Computed values

At the rigid-ion Morse (force field) level, GeSi2O6 (No. 5) (+2.4% biaxial strain in the (001) plane) shows a volume per atom of 14.4 Å³ per atom. At the SevenNet-l3i5 (machine-learned potential) level, SrMg (Pm-3m) (on the lattice of SrHg) shows an incompressibility of 32 GPa. At the PET-MAD-S 1.6 (machine-learned potential) level, PbHgS2 (No. 160) shows a volume per atom of 30.5 Å³ per atom. At the PET-MAD-S 1.6 (machine-learned potential) level, In3GaP2As2 (No. 8) shows a volume per atom of 25.6 Å³ per atom. At the PBE+D3(BJ) level, Sn5MgO6 (P4mm) (at 2 GPa) shows a calculated electronic band gap of 0.21 eV. According to DFT (PBE), Hf2TaNbC4 (No. 65) has a volume per atom of 11.8 Å³ per atom. According to PBE+SOC, a nanosheet of ZrTiSe4 (-1.6% biaxial strain in its plane) has a WF of 5.34 eV. At the DFT (PBEsol) level, K3Na2Cl5 (No. 71) (+0.5% uniaxial strain along [010]) shows an a of 4.164 Å, a b-axis lattice constant of 6.083 Å, a cell length c of 21.25 Å, a mass density of 2.102 g/cc, a nearest-neighbor distance averaged over all atoms of 2.902 Å and a shortest Cl–neighbor distance in the first coordination shell of 2.778 Å. At the DFT (PBEsol) level, Fe7CoPdNi5 (No. 99) (-1.5% biaxial strain in the (001) plane) shows a (001) out-of-plane strain of 1.701 %. At the DFT (PBEsol) level, NaVOSe (No. 25) shows a formation enthalpy of -1.26 eV per atom. At the DFT (LDA) level, paraelectric lithium metaniobate (at 4.5 GPa) shows an electron band mass of 0.59 mₑ. According to DFT (LDA), a nanosheet of TiSnS2Se2 (on the lattice of HfSnS2Se2) has a WF of 6.22 eV. According to PBE0@PBE, sodium lutetium sulfide (No. 166) has a calculated electronic band gap of 4.09 eV. According to PBE+D3(BJ), VSnSe4 (No. 164) (+2% uniaxial strain along [11-20], other dimensions held) has a nearest-neighbor distance averaged over all atoms of 2.610 Å, a shortest V–neighbor distance in the first coordination shell of 2.532 Å and a first-shell V bond distance (max.) of 2.562 Å. According to DFT (PBEsol), rock-salt silver monochloride has a mass density of 5.867 g/cc, a nearest-neighbor distance averaged over all atoms of 2.727 Å, an a of 5.454 Å and an Ag-site bond length averaged over the 6 nearest neighbours of 2.727 Å. In experiments on AgCl (Fm-3m), the density is 5.55 g/cm³ (cerargyrite, 298 K) and a = 5.55 Å (cubic). According to r²SCAN+rVV10, HfZr3S8 (No. 115) has a volume per atom of 20.5 Å³ per atom. At the GLLB-SC level, KSrCO3F (P-6m2) shows an electron band mass of 0.65 mₑ. At the DFT (r2SCAN) level, ThIr2Si2 (No. 129) (+3% biaxial strain in the (001) plane, other dimensions held) shows an electronic density of states near the Fermi level (within about 0.2 eV) of 0.449 states/eV per atom, an elastic strain energy of 39.94 meV/atom and an average in-plane normal stress (+ tensile, − compressive) of 11.62 GPa. According to PET-OMat-S (machine-learned potential), AgIn (No. 123) has a volume per atom of 21.0 Å³ per atom. At the RPBE level, Co4PtSi10 (No. 12) shows an electronic density of states near the Fermi level (within about 0.4 eV) of 0.306 states/eV per atom. According to DFT (PBE), TiNb2TaC4 (No. 10) (-1.2% biaxial strain in the (100) plane) has a volume per atom of 10.8 Å³ per atom. According to DFT (PBEsol), B2 WMo (No. 221) (at 6 GPa) has a volume per atom of 15.2 Å³ per atom. At the LDA+U level, grattarolaite (Fe3PO7) (-2.4% biaxial strain in the (0001) plane) (remark: not the ground state) shows a total magnetic moment per atom of 1.36 μB per atom. At the PET-OMat-S (machine-learned potential) level, PtPd2NiSi4 (No. 6) (-1.5% biaxial strain in the (001) plane) shows an elastic strain energy of 4.549 meV/atom and an average in-plane normal stress (+ tensile, − compressive) of -3.382 GPa.